Calculated properties

C4 Hg1 N4 S4 Zn1 (space group P1), neutral C-on-N antisite, pure-element reservoirs, 28-atom supercell by r2SCAN => formation enthalpy 3.25 eV
t-lanthanum vanadate, Li atom occupying a vanadium lattice site, 1 of 6 replaced by PBEsol => lattice parameter along the a axis 7.433 Å, cell length c 6.516 Å, ⟨d⟩ from the doped site to its 4 NNs 1.870 Å, change in average atomic volume 0.479 %
Al4 Ca2 Cu1 Ga3 (space group P-4m2), neutral vacancy on the Ga sublattice (5-fold site), pure-element reservoirs, 30-atom supercell by HSE06 (remark: doubtful: it includes the strain energy of another functional's geometry) => formation enthalpy 1.59 eV
Ir3 V2 Zn1 (space group P4/mmm) by OFR2 => N(E) within ~0.2 eV of EF 0.888 states/eV per atom
wurtzite magnesium telluride (space group P6_3mc), Ir atom occupying a Mg lattice site, 4.17% Ir substitution by PBEsol => total magnetic moment per cell 3 μB, maximum local spin moment 1.357 μB
As1 Nb2 P1 (space group C2), Hf atom occupying a Nb lattice site (site 5 of 5), 1 of 16 replaced by SCAN+rVV10 (remark: doubtful: it includes the strain energy of another functional's geometry) => substitution energy -0.17 eV
Au1 Bi1 In4 Ni6 (space group P-6m2), Cd atom occupying an In lattice site (site 2 of 3), 1 of 12 replaced by HSE06 => substitution energy 0.73 eV
rock-salt indium monoselenide, Sc atom occupying an In lattice site, 12.5% Sc substitution by r2SCAN (remark: doubtful: the k-mesh, or the interpolation on it, may be too coarse) => N(E) within ~0.4 eV of EF 0.385 states/eV per atom
Se2 Te4 W3 (space group P-6m2), neutral vacancy on the W sublattice (next to 6 Se), 36-atom supercell by r2SCAN+rVV10 (remark: doubtful: the moment doesn't fit the electron count, so bands are partly filled on this k-mesh) => total magnetic moment per cell 1.826 μB, maximum local spin moment 0.280 μB
Ag3 Ga2 Sc2 (space group C2/m), Hg atom occupying a Ga lattice site, 1 of 8 replaced by r2SCAN => lattice parameter along the a axis 4.147 Å, b 19.13 Å, cell length c 3.252 Å, ⟨d⟩ from the doped site to its 11 NNs 2.907 Å, change in average atomic volume 1.454 %
Au1 Fe1 Pd2 (space group P4/mmm), (110) surface, t_film = 5.9 Å by HSE12s => net magnetization 0.99 Bohr magnetons per atom
S1 Te1 Y2 (space group P6_3/mmc), neutral vacancy on the S sublattice, 32-atom supercell by r2SCAN+SOC => N(E) within ~0.4 eV of EF 0.427 states/eV per atom
Al3 Ru2 Zn1 (space group P4/mmm) by PET-MAD-S 1.6 (machine-learned potential) => C44 109.1 GPa, Poisson's ratio (Voigt–Reuss–Hill average) 0.238, longitudinal acoustic velocity (polycrystalline average) 6.332 km s⁻¹, S-wave velocity of the polycrystalline material 3.712 km s⁻¹, Debye temperature (elastic) 513.1 K
Cd6 Hg1 Te7 (space group R3m), neutral vacancy on the Cd sublattice (site 5 of 6), pure-element reservoirs, 42-atom supercell by PBEsol => formation enthalpy 2.41 eV
Co2 Ge2 Ni1 Pd1 (space group P3m1), Fe atom occupying a Ni lattice site, 1 of 6 replaced by MACE-MPA-0 (machine-learned potential) => substitution energy 0.38 eV
Cu4 Nb3 Ti4 W1 (space group I4mm) by r2SCAN => ΔEf -0.09 eV/atom